Simulation summary

Formula; System; Theory; Remark; Result
clean tungsten (110) surface; "reaction MoCl5 → MoCl4* + Cl* at a full inhibitor layer of 1-hexyne (bound by BuCCH → C6H9* + ½ H2; 5.4 per nm²), 1.48 nm² supercell, gas pressure 10 Pa"; transition-state theory on optB88-vdW//r²SCAN+rVV10; "not checked against measurements; an unconfirmed saddle; the adsorbed precursor is ionized, so this holds only at about one per cell; the product can fall back, so it assumes a further step that takes 1 s; the top may be a constrained point on the way into the layer; with estimated vibrations"; "log10 of the net rate per site in s⁻¹ at 250 °C, ignoring competing reactions -17.6; log10 of the net rate per site in s⁻¹ at 400 °C, ignoring competing reactions -16.8; log10 of the net rate per site in s⁻¹ at 550 °C, ignoring competing reactions -16.2"
amorphous Al2O3 with 7.2 OH per nm²; "reaction MoCl5 → MoCl4* + Cl* at a full inhibitor layer of ethanol (bound by EtOH + OH* → C2H5O* + H2O; 5.4 per nm²), less one molecule per cell,, 1.11 nm² cell, gas at 10 Pa"; transition-state theory on HSE06-D3(BJ)//r²SCAN+rVV10; "not checked against measurements; a surface atom is drawn up, over an unknown barrier; from a constrained structure, not a true saddle; one patch of a glass that a learned potential made; the product can fall back, so it assumes a further step that takes 1 s; the slab has a lower form; the true top may be higher; with estimated vibrations"; "log10 of the net rate per site in s⁻¹ at 250 °C, ignoring competing reactions -14.4; log10 of the net rate per site in s⁻¹ at 400 °C, ignoring competing reactions -13.8; log10 of the net rate per site in s⁻¹ at 550 °C, ignoring competing reactions -13.8"
Cu2O(100) with 5.6 bridging OH per nm² (a model of copper's native oxide); "reaction HfCl4 → HfCl3* + Cl* at a full inhibitor layer of butylphosphonic acid (bound by BuPO3H2 + OH* → PC4H10O3* + H2O; 5.6 per nm²), 1.43 nm² cell, gas at 10 Pa"; transition-state theory on optB88-vdW//r²SCAN+rVV10; "not checked against measurements; a surface atom is drawn up, over an unknown barrier; from a constrained structure, not a true saddle; the final products' energy is unknown; with estimated vibrations"; "log10 of the net rate per site in s⁻¹ at 150 °C, ignoring competing reactions -69.5; log10 of the net rate per site in s⁻¹ at 250 °C, ignoring competing reactions -56.2; log10 of the net rate per site in s⁻¹ at 350 °C, ignoring competing reactions -47.2"
bare Ru(0001); "reaction Ru(EtCp)2 → C14H17Ru* + H* (by C-H scission; Ru(EtCp)2 = bis(ethylcyclopentadienyl)ruthenium) at a full inhibitor layer of hexanethiol (bound by HexSH → C6H13S* + ½ H2; 5.7 per nm²), 1.57 nm² cell, gas at 10 Pa"; transition-state theory on r²SCAN+rVV10; "not checked against measurements; a structure isn't fully relaxed; from a constrained structure, not a true saddle; the final products' energy is unknown; the inhibitors move aside, over an unknown barrier; with estimated vibrations"; "log10 of the net rate per site in s⁻¹ at 150 °C, ignoring competing reactions -66.2; log10 of the net rate per site in s⁻¹ at 250 °C, ignoring competing reactions -53.8; log10 of the net rate per site in s⁻¹ at 350 °C, ignoring competing reactions -45.4"
amorphous HfO2 with 6.7 OH per nm²; "reaction C6H11* + H2 → C6H12 + H* at a full inhibitor layer of 3-hexyne (bound by hexyne + H* → C6H11*; 2.5 per nm²), 1.19 nm² cell, gas at 10 Pa"; transition-state theory on HSE06-D3(BJ)//r²SCAN+rVV10; "r2SCAN+rVV10 missed its lab check on layers' densities and losses; a higher saddle may lie on the way; one patch of a glass that a learned potential made; with estimated vibrations"; "log10 of the net rate per site in s⁻¹ at 150 °C, ignoring competing reactions -30.8; log10 of the net rate per site in s⁻¹ at 250 °C, ignoring competing reactions -24.4; log10 of the net rate per site in s⁻¹ at 350 °C, ignoring competing reactions -20.0; log10 of the net rate per site in s⁻¹ at 450 °C, ignoring competing reactions -16.8"
clean copper (111) surface; "reaction Ru(dmbd)(CO)3 → Ru(dmbd)(CO)2* + CO* (Ru(dmbd)(CO)3 = tricarbonyl(2,3-dimethylbutadiene)ruthenium) at a full inhibitor layer of butylphosphonic acid (bound by BuPO3H2 → PC4H10O3* + ½ H2; 5.4 per nm²), less one molecule per cell,, 1.48 nm² supercell, gas pressure 10 Pa"; transition-state theory on r²SCAN+rVV10; "not checked against measurements; a higher saddle may lie on the way; from a constrained structure, not a true saddle; the inhibitors move aside, over an unknown barrier; the product can fall back, so it assumes a further step that takes 1 s; the reference layer relaxed to a lower form; the top may be a constrained point on the way into the layer; with estimated vibrations"; "log10 of the net rate per site in s⁻¹ at 150 °C, ignoring competing reactions -32.5; log10 of the net rate per site in s⁻¹ at 250 °C, ignoring competing reactions -29.5; log10 of the net rate per site in s⁻¹ at 350 °C, ignoring competing reactions -27.4"
amorphous SiO2 with 4.1×10¹⁴ OH/cm²; "reaction O-H* + HfCpCl3 → O-HfCl3* + CpH (HfCpCl3 = trichloro(cyclopentadienyl)hafnium) at a full inhibitor layer of bis(dimethylamino)dimethylsilane (bound by SiMe2(NMe2)2 + H* → SiC4H12N* + C2H7N; 2.1 per nm²), less one molecule per cell,, 1.45 nm² supercell, gas pressure 10 Pa"; transition-state theory on HSE06-D3(BJ)//r²SCAN+rVV10; "not checked against measurements; one patch of a glass that a learned potential made; the reference layer relaxed to a lower form; the slab has a lower form; with estimated vibrations"; "log10 of the net rate per site in s⁻¹ at 150 °C, ignoring competing reactions -11.9; log10 of the net rate per site in s⁻¹ at 250 °C, ignoring competing reactions -10.1; log10 of the net rate per site in s⁻¹ at 350 °C, ignoring competing reactions -8.9"
amorphous MoO3 with 4.1 OH/nm² (model of the native oxide on Mo); "reaction O-H* + MoCl5 → O-MoCl4* + HCl at a full inhibitor layer of ethanol (bound by EtOH + OH* → C2H5O* + H2O; 3.4 per nm²), 1.46 nm² supercell, gas pressure 10 Pa"; transition-state theory on HSE06-D3(BJ)//r²SCAN+rVV10; "not checked against measurements; from a constrained structure, not a true saddle; one patch of a glass that a learned potential made; the products lie above the transition state; with estimated vibrations"; "log10 of the net rate per site in s⁻¹ at 250 °C, ignoring competing reactions 2.2; log10 of the net rate per site in s⁻¹ at 400 °C, ignoring competing reactions 1.6; log10 of the net rate per site in s⁻¹ at 550 °C, ignoring competing reactions 1.3"